{"formula": "Sc4AuC3", "sg": "P63/mmc", "xc": "r2SCAN", "bare plasma frequency ω_pl [eV]": 2.66, "Fermi velocity v_F (rms) [×10⁵ m/s]": 3.70, "ρ_0 × λ [×10⁻¹⁶ Ω m²]": 26.6, "lowest Drude plasma frequency [eV]": 1.31, "plasma frequency along the direction where it is highest [eV]": 3.12, "ρλ along the most favorable axis [×10⁻¹⁶ Ω m²]": 19.3}
{"formula": "AgGaSeS", "sg": "I212121, No. 24", "xc": "r2SCAN shifted to the HSE06 gap", "refractive index for 589 nm light polarised parallel to the a-axis": 2.87, "refractive index n along [010] at λ = 589 nm": 2.84, "refractive index n in the crystallographic c direction at λ = 589 nm": 2.78}
{"formula": "VRhGa", "sg": "P63/mmc, No. 194", "xc": "r2SCAN", "net spin moment [μB per atom]": 0.00}
{"formula": "Hf4Fe4Si7", "sg": "I4/mmm, No. 139", "xc": "r2SCAN", "DOS at E_F with SOC [per eV per atom]": 0.35, "E_coh with spin-orbit coupling [eV per atom]": 5.64}
{"formula": "Cs2PCl6", "sg": "Fm-3m", "xc": "r2SCAN+rVV10", "first-neighbor distance r(P–Cl) [Å]": 2.29, "first-neighbor distance r(Cs–Cl) [Å]": 3.57}
{"formula": "CaPtSi2", "sg": "Cmcm, No. 63", "xc": "r2SCAN", "absorptive part of the interband relative permittivity at 3 eV": 11, "absorptive part of the interband relative permittivity at 5 eV": 6.8}
{"formula": "Al8BC5", "sg": "R-3m, No. 166", "xc": "r2SCAN", "CIELAB lightness": 46, "CIELAB red-green coordinate a*": -1, "color parameter b*": -12, "C*": 12}
{"formula": "Y6Zn5Al", "sg": "Cmmm", "xc": "r2SCAN", "bulk modulus K [GPa]": 65}
{"formula": "BaMg2Zn2Sn2", "sg": "R-3m", "xc": "r2SCAN", "Mg quadrupolar coupling magnitude [MHz]": 0.599, "highest ν_NQR(Mg) [MHz]": 0.180, "V_zz(Zn) [×10²¹ V/m²]": -1.40, "Zn quadrupolar asymmetry parameter η_Q": 0.00, "Zn quadrupolar coupling magnitude [MHz]": 4.13, "highest ν_NQR(Zn) [MHz]": 1.24}
{"formula": "Fe8Ga", "sg": "I4/mmm, No. 139", "xc": "r2SCAN", "smallest iron–iron separation d_min [Å]": 2.44, "first-neighbor distance r(Fe–Ga) [Å]": 2.52}
{"formula": "NiPdTe3", "sg": "Cmc21, No. 36", "xc": "r2SCAN", "free-carrier plasma energy without interband screening [eV]": 3.39, "minimum unscreened plasma energy over polarizations [eV]": 2.75, "first (lowest) plasmon energy [eV]": 17.65, "localized surface plasmon resonance quality factor −ε_1/ε_2 at 633 nm": 0.50, "solar energy absorption of an opaque layer [%]": 35, "light transmittance τ_v of a 10 nm layer [%]": 28}
{"formula": "KLi2Ga2Ge2", "sg": "R-3m, No. 166", "xc": "r2SCAN", "absorptive part of the interband relative permittivity at 3 eV": 14, "absorptive part of the interband relative permittivity at 5 eV": 7.6}
{"formula": "NdCo9Si2", "sg": "I41/amd, No. 141", "xc": "r2SCAN", "average net Bader charge per Nd atom [e]": 1.57, "average net Bader charge per Co atom [e]": -0.20, "average net Bader charge per Si atom [e]": 0.13}
{"formula": "LiPt2CdGa2", "sg": "P-3m1, No. 164", "xc": "r2SCAN", "formation energy [eV per atom]": -0.63}
{"formula": "Pu7GeCl12", "sg": "R-3, No. 148", "xc": "r2SCAN+U", "magnitude of the Ge spin magnetic moment with spin-orbit coupling [μB]": 0.17, "total spin magnetic moment with spin-orbit coupling [μB per formula unit]": 39.02}
{"formula": "YSe2", "sg": "Immm, No. 71", "xc": "r2SCAN+SOC", "spin splitting ΔE_VB [meV]": 0.00, "valence-band linear Rashba/Dresselhaus spin-splitting coefficient [eV Å]": 0.00, "conduction-band spin splitting [meV]": 0.00, "k-linear conduction-band spin-splitting coefficient [eV Å]": 0.00}
{"formula": "NaOsF6", "sg": "Fm-3m, No. 225", "xc": "r2SCAN", "antiferromagnetic transition temperature [K]": 1.2, "T_MF [K]": 3.8, "paramagnetic Curie temperature θ_p [K]": -11}
{"formula": "La2AgAl4Ge3", "sg": "P-4m2, No. 115", "xc": "r2SCAN", "g(E_F) [per eV per atom]": 0.39}
{"formula": "C7H3AsF8N4S3", "sg": "P-1, No. 2", "xc": "r2SCAN+rVV10", "formation energy relative to the convex hull [meV/atom]": 275, "cohesive energy [eV per atom]": 4.50, "mass density [g/cm^3]": 2.35}
{"formula": "AgMnZrS4", "sg": "Imma, No. 74", "xc": "r2SCAN", "atomic volume [Å3/atom]": 21.1}
{"formula": "HfNiZn5", "sg": "P4/mmm, No. 123", "xc": "r2SCAN", "calculated band gap [eV]": 0.00}
{"formula": "Na3Ca2OsO6", "sg": "C2/m", "xc": "r2SCAN", "density of states effective mass for electrons [m_e]": 12, "effective density of states at the conduction band edge at 300 K [cm^-3]": 1.1e+21, "spacing of the two lowest conduction bands in the spin channel of the CBM [eV]": 0.00, "hole eff. mass [m_e]": 7.2, "density of states effective mass of holes [m_e]": 6.6, "N_v at 300 K [cm^-3]": 4.2e+20}
{"formula": "Ag2Te", "sg": "P212121, No. 19", "xc": "r2SCAN", "absorptive part of the interband relative permittivity at 0.5 eV": 4.2, "absorptive part of the interband relative permittivity at 0.75 eV": 3.9, "absorptive part of the interband relative permittivity at 1 eV": 3.7, "absorptive part of the interband relative permittivity at 1.25 eV": 4.0, "absorptive part of the interband relative permittivity at 1.5 eV": 5.5, "absorptive part of the interband relative permittivity at 2 eV": 18}
{"formula": "Ba3Pt2Zn9", "sg": "Immm", "xc": "r2SCAN", "real part of the relative permittivity at 633 nm": -5.8, "ε_2 at 633 nm": 13}